First-principles data

uncovered (110) face of molybdenum, W atom (in Cl2W; bonded to 2 Cl, and to 4 Mo of the surface) of reacted WCl6 (split into Cl2W (on Mo) and 4 × Cl (on Mo)), surface concentration Γ = 0.89 nm⁻² | r²SCAN+rVV10 (remark: other products may be lower) | minimum bond distance r_min(W–Cl) 2.28 angstrom | W-Cl bond length (max) 2.52 angstrom | length of the shortest bond from tungsten to surface molybdenum 2.47 angstrom | maximum bond length r_max(W–Mo_surf) 3.06 angstrom | height above the topmost non-hydrogen atom of the adsorbate-free surface 1.9 angstrom
ordered Hf0.5Zr0.5O2 in Pc, No. 7, Au substitutional on Hf (Au_Hf), net spin moment: 1 μB for charge 0, 0 μB for charge -1 | HSE (remark: from an extrapolated curve; such barriers missed their lab check, and real ones can be far lower) | classical activation energy for electron capture at charge 0, from the CC diagram 2.25 eV
(101) surface of α-cristobalite SiO2 with 4.9 Q³ silanols per nm², reaction O-WF5* + MeOH → O-WF4(OMe)* + HF (co-reactant's ligand exchange; following O-H* + WF6 → O-WF5* + HF; the grafted W is bonded to one O of the surface), computational cell spanning 1.63 nm^2 | transition-state theory on r²SCAN+rVV10 (remark: this method missed its lab check on barriers) | log_10 k(300 °C) for barrier crossing by the adsorbed reactant (k in s⁻¹) 3.8 | log_10 k(400 °C) for barrier crossing by the adsorbed reactant (k in s⁻¹) 4.7
interstitial O near the interface of amorphous HfO2 on amorphous InGaZnO4, 6.1 Å into the amorphous InGaZnO4 from interface 1, bonded to 1 In + 1 O + 1 Zn at charge 0, bonded to 3 Ga + 1 In at charge -2 | HISS (remark: one site in one model; a metastable level in HSE06; the glass itself may hold the carrier; the same calculation in HSE06 missed its lab check) | defect level (0/-1) above EV of a-InGaZnO4 3.29 eV
vacancy-compensated Sc-doped Pca2₁ HfO2, Sc on 6.25% of cation sites and vacancies on 1.56% of O sites, (111) film, -2% biaxial strain, Hf30Sc2O63 SQS cell, homogeneous polarization switching via Pbcm with O crossing the cation planes | HSE06 on r²SCAN+rVV10 geometries | calculated VBM–CBM gap (at the transition state) 4.6 eV
Cl-terminated Si0.5Ge0.5(100)-(2×1) with one Cl per dimer atom, etch step (*Si)2(*SiCl)GeCl + H(g) → (*Si)(*SiCl)GeHCl + *Si• (H• breaking the Ge-Si back bond, from the Ge side), before the step the site Ge has bonds of 2.16 (to Cl) and 2.40, 2.41 and 2.46 Å (to Si), of which the 2.41 Å one breaks, 1.22 nm² slab cell | r²SCAN+rVV10 (remark: one random arrangement of the alloy) | ZPE correction to the reaction energy (separated reactants → product) 0.19 eV
heterostructure of Al2O3 on 4H-SiC with (0001) substrate orientation, Si atom (bonded to 4 C at 1.87 to 1.94 Å; 3.0 Å from the defect's centre; 3.4 Å into the 4H-SiC from the interface at the Si face (0001) of 4H-SiC) at interstitial H (charge +1; 4.6 Å into the 4H-SiC from the interface at the Si face (0001) of 4H-SiC) in a stack | HSE06 ΔSCF (remark: atoms' shifts narrowly missed their lab check; one small model of the interface; the frozen core made Si's shifts 12% too large in test molecules) | defect-induced shift in the Si 2p binding energy of the same atom 0.90 eV
α-aluminum(III) oxide, Mg–Zr defect pair (Mg_Al–Zr_Al), lowest-energy structure taken separately for each charge | HSE (remark: not checked against measurements) | ΔEf (q = 0) at a hydrostatic volume change ΔV/V0 = -1.5% 350 meV | ΔEf (q = 0) at a hydrostatic volume change ΔV/V0 = +1.5% -343 meV | strain-induced shift in formation energy under -2% in-plane biaxial strain on (001), charge state q = 0 798 meV | strain-induced shift in formation energy under +2% in-plane biaxial strain on (001), charge state q = 0 -773 meV | strain-induced shift in formation energy for the lowest-energy defect orientation, uniaxial stress along [100], -1% strain, q = 0 126 meV | strain-induced shift in formation energy for the lowest-energy defect orientation, uniaxial stress along [100], +1% strain, q = 0 -149 meV
Cu2Al3 in P-3m1, free-standing 2.99 nm thick (0001) film, 30 atomic layers, both faces Al-terminated and cut 0.95 Å above the next Cu layer, 300 K, current along [11-20], by projection on atomic spheres | r²SCAN (remark: magnetic here, unlike the bulk, perhaps spuriously; another spin state competes) | fraction of the ballistic conductance carried by layer 1 from the top (Al) 4.0 % | fraction of the ballistic conductance carried by layer 2 from the top (Cu) 6.6 % | fraction of the ballistic conductance carried by layer 3 from the top (Al) 1.9 % | fraction of the ballistic conductance carried by layer 4 from the top (Cu) 5.8 % | fraction of the ballistic conductance carried by layer 5 from the top (Al) 2.2 % | fraction of the ballistic conductance carried by layer 6 from the top (Al) 1.7 %
Si(100)-(2×1), with one OH and one H on each dimer, and every OH on the same side of the row, band of the Mo-O stretch of O bonded to Mo and Si (mixed with the Si-O stretch of O bonded to Mo and Si; one mode per cell) at the reacting site before the step O-H* + O-MoO2Cl* → (O)2MoO2* + HCl (earlier: MoO2Cl2 binds at O-H and loses Cl as HCl), 1.2 nm² cell | r²SCAN+rVV10 | average bond length for the stretching mode 1.836 angstrom | longitudinal interatomic force constant (Cartesian IFC) of the bond 25.1 eV/Å² | proportion of the band due to the named motion 46 %
alpha-quartz germanium(IV) oxide in P3121, No. 152, N–N defect pair (N_O–N_O), lowest-energy structure taken separately for each charge | r²SCAN (remark: the supercell may bias an open shell's anisotropy; not checked against measurements) | formation energy shift per percent of tensile biaxial (001) strain, q = +1, at EF = EV 113 meV/% | strain derivative of the defect formation energy for uniaxial stress along [100] (tensile strain positive), charge state +1, EF at the VBM, minimum over defect orientations -11 meV/% | max ∂E_form/∂ε for [100] uniaxial stress, tension positive, maximum taken over orientations, charge state q = +1, εF = VBM 100 meV/%
Pb-alloyed RP Sr5Ti4O13 (1 Sr → Pb per 2 f.u.), fully relaxed, space group P1 | DFT-LDA (remark: not checked against measurements) | calculated VBM–CBM gap 1.3 eV
monolayer SnSe2 on a polar monolayer of α-In2Se3-type In2Te3, 2×2 on √3×√3 cells, rotated by 30°, the polar layer strained to fit, as the polar layer's dipole switches from away from SnSe2 to toward it | HSE06-D3(BJ) on r²SCAN+rVV10 geometries (remark: not checked against measurements; rough, as the gap is nearly or fully closed) | area-normalised change in total energy 0.86 meV Å⁻² | electrostatic potential step change, top minus bottom vacuum 1.943 V
reaction Ru(acac)2(CO)2* → Ru(acac)(CO)2* + acac* on Al-terminated RuAl(100), acac: acetylacetonate | rev-vdW-DF2 (remark: this method missed its lab check; the barrier may be far too high, as the path may not begin at the reactant's lowest pose) | ETS − EIS, with the adsorbed reactant as initial state 0.92 eV
head-to-tail 90° (101) domain wall in tetragonal PbTiO3 containing a substitutional Ba_Pb defect, q = 0, defect site (0, 0, 0) in the nonpolar parent cell, 89 Å² of wall per defect | r²SCAN+rVV10 (remark: not checked against measurements) | Eb to the domain wall (positive if attractive) 0.081 eV | magnitude of ΔE between the domains on either side of the wall 0.000 eV
monoclinic hafnium(IV) oxide in P21/c, No. 14, Lu–Li defect pair (Lu_Hf–Li_i), charge +1, spin 1/2, about C1 symmetry, nucleus: O with 1 Li at 1.80 Å, 2 Hf at 2.05 to 2.16 Å and 1 Lu at 2.21 Å, 2.82 Å from the atom with the most spin | HSE | ¹⁷O principal hyperfine coupling constant (smallest in magnitude) -2.27 MHz | ¹⁷O principal hyperfine coupling constant (middle by magnitude) -2.50 MHz | ¹⁷O principal hyperfine coupling constant (largest in magnitude) -24.5 MHz | core correction A1c to the ¹⁷O Fermi-contact hyperfine coupling 6.04 MHz
vapor-phase ligand metathesis of GeCl(CH3)3 with Al(CH3)3 giving Ge(CH3)4 and Al(CH3)2Cl | r²SCAN-D4//ωB97X-D3(BJ) (remark: not checked against measurements) | H(TS) − H(separated reactants) at 298 K on the singlet (S = 0) surface 55.4 kJ mol⁻¹
(100)-oriented nickel with a clean surface, etch step SF6(g) → 2 F (each on 2 Ni) + SF4 (on 2 Ni), where the SF4 is held only through its F, with no bond from its S to the surface (SF6 breaking its S-F bond), in-plane supercell area: 0.96 nm2 | transition-state theory on RPBE//r²SCAN+rVV10 (remark: not checked against measurements) | log10 of the reaction rate per free site (s⁻¹) from the gas at 1 Torr and 25 °C -5.9 | log10 of the reaction rate per free site (s⁻¹) from the gas at 1 Torr and 250 °C -1.6 | log10 of the reaction rate per free site (s⁻¹) from the gas at 1 Torr and 600 °C 1.0
one additional Mg atom in an H-free amorphous SiOC network with 9% C, charge state +2, averaged over the lowest-energy site in each cell | r²SCAN (remark: the glass is a bond-switching model) | Mg Bader charge 1.79 e | total magnetic moment 0.0 μ_B
amorphous HfO2 on single-layer MoS2, O atom (bonded to 2 Hf at 1.92 to 1.96 Å with an angle of 137°; 4.7 Å from the defect's centre; 6.5 Å into the amorphous HfO2 from the other interface) at an O vacancy (charge 0; 5.1 Å into the amorphous HfO2 from the interface) in a stack | PBEsol ΔSCF on HSE06+D3(BJ) geometries (remark: atoms' shifts narrowly missed their lab check; one small model of the interface) | O 1s binding energy shift relative to the average inside the defect-free amorphous HfO2 -0.50 eV | initial-state O 1s CLS vs. the mean line of the defect-free a-HfO2 interior -0.43 eV | final-state contribution to the O 1s core-level shift relative to the mean line inside defect-free amorphous HfO2 -0.07 eV
threefold-coordinated (sp²) amorphous BN, reaction B-N + H2S → B-SH + H-N of one molecule with one B-N bond, single 1.41 Å bond picked for low TS energy, attacked B 3-fold coordinated by N, leaving N 3-fold coordinated by B with its other bonds at 112° and 123° to this one | PBE0-D3(BJ) on r²SCAN+rVV10 geometries (remark: the glass is a bond-switching model; the highest of 2 saddles; the attacked bond doesn't fully break) | calculated zone-centre energy gap of the cell at the reaction's saddle point 4.05 eV
dissociation of adsorbed CHOH into adsorbed COH and H on Rh(100) | harmonic transition-state theory on rev-vdW-DF2 (remark: this method missed its lab check on barriers) | log10(k1/s⁻¹), forward step, T = 200 °C 11.9 | log10(k1/s⁻¹), forward step, T = 300 °C 12.1 | log10(k1/s⁻¹), forward step, T = 400 °C 12.2 | base-10 logarithm of the per-site reverse rate constant in s⁻¹ at 300 °C and unit coverages 3.8
β-trisilicon tetranitride in P63/m, No. 176, K substitutional on Si (K_Si), q = -3, K relaxed into a vacancy–K_i-like complex, phonon–electron scattering omitted, n_def = 1 × 10^20 cm^-3, directional avg. | PBEsol (partly with r²SCAN force constants) + T-matrix and Boltzmann transport (remark: the same calculation in r2SCAN missed its lab check on dopants that give free carriers; the defect's scattering is probably a little low; this method makes the pure crystal's conductivity far too high; rough, as a distortion around the defect is nearly unstable) | lattice thermal conductivity at 300 K with defect scattering from force-constant changes only 65.2 W/m·K
a-InGaO (In:Ga = 1:5), Ga atom (bonded to 4 O; 3.69 Å from the defect) at an O vacancy holding one H (charge -1; as H on metal; the missing O was bonded to 3 Ga; nearest metals Ga at 1.6 Å, Ga at 1.8 Å, Ga at 2.5 Å, Ga at 3.4 Å and Ga at 3.6 Å) | HSE06 on r²SCAN geometries (remark: such values missed their lab check; a learned potential made the glass; metals trap two of the electrons, and in HSE06 such forms are almost never as stable as charge +1; the sign means little, as η is near 1) | ⁷¹Ga NMR quadrupolar coupling parameter C_Q -16.5 MHz
the aqueous cleavage of the Si-Si bond of SiH2(SiH3)-SiH3 (a cluster model of silicon) by F⁻, no further explicit waters, etchant at 1 mol/L, associative path | r²SCAN-D4/SMD//B3LYP-D4 (remark: this method missed its lab check; no saddle was found, so a constrained structure stands in for it; with so few waters the separated reactants lie too high, so the etchant seems too reactive) | free energy of the Si–F bond-forming transition state TS1 relative to the isolated reactants at 25 °C -2.2 kJ mol⁻¹ | free energy of the Si–Si cleavage transition state TS2 at 25 °C relative to the reactants at infinite separation 28.3 kJ mol⁻¹
vapor-phase ligand metathesis of SiH(OCH3)3 with SiH4 giving SiH2(OCH3)2 and SiH3OCH3 | transition-state theory with Eckart tunneling on ωB97M-V//ωB97X-D3(BJ) (remark: not checked against measurements; part of the path wasn't followed, so the barrier may be higher) | high-pressure-limit log₁₀(reaction efficiency per collision) at 100 °C -20.3 | high-pressure-limit log₁₀(reaction efficiency per collision) at 200 °C -17.1 | high-pressure-limit log₁₀(reaction efficiency per collision) at 300 °C -14.9 | high-pressure-limit log₁₀(reaction efficiency per collision) at 400 °C -13.4
Σ59 (7-13)[11-2] symmetric tilt grain boundary in fcc Au | PBEsol + Landauer transport (remark: the same calculation in r2SCAN missed its lab check; a lower structure may exist) | RA 0.257 fΩ m² | average electron reflection coefficient 18.6 % | Landauer conductance divided by cross-sectional area 0.7235 ×10¹⁵ S/m²
near-interface B_Si in the HfO2/Si(001) system, a-HfO2, 0.0 Å from interface 1 = upper Si(001) surface in contact with HfO2 | HSE (remark: one site in one model; a metastable level; includes a wider rearrangement of the stack; this method missed its lab check) | trap energy ET − EV for the +1/0 transition, referenced to the Si valence band 0.95 eV
interstitially incorporated Al in amorphous As2Se3, mean of per-cell minimum-energy sites | HSE06 on r²SCAN geometries (remark: not checked against measurements; a learned potential made the glass; the guest binds to a flaw of the glass in some cells; a charge between them is left out, as it didn't stay on the guest) | E(+3/+1) - E_VBM 0.30 eV
SiBrI3 adsorbed on Si-terminated C49-TiSi2(021) (axes a < c < b) | detailed balance with unit sticking on optB88-vdW//rev-vdW-DF2 (remark: the same calculation in rev-vdW-DF2 missed its lab check on binding energies; some starts fell apart, so it may be short-lived) | log10 of the rate constant for desorption in s⁻¹ at 200 °C 10.3 | log10 of the rate constant for desorption in s⁻¹ at 300 °C 11.4 | log10 of the rate constant for desorption in s⁻¹ at 400 °C 12.2
a-GaZnO (Ga:Zn = 1:2), O atom (bonded to 1 Ga and 2 Zn; 3.85 Å from the defect) at an O vacancy holding two H (charge 0; as two H on metals; the missing O was bonded to 1 Ga and 3 Zn; nearest metals Ga at 1.7 Å, Zn at 2.2 Å, Zn at 2.4 Å, Zn at 2.5 Å and Zn at 3.3 Å) | HSE06 on r²SCAN geometries (remark: such values missed their lab check; a learned potential made the glass; includes a lasting rearrangement of the glass) | ¹⁷O quadrupolar coupling constant C_Q 5.37 MHz
reactant complex of the gas-phase protolysis MoCp2Cl2 + HCOOH → Mo(HCOO)Cp2Cl + HCl, singlet state | r²SCAN-D4//ωB97X-D3(BJ) (remark: not checked against measurements) | ΔH_298 with respect to the isolated reactants -52.7 kJ mol⁻¹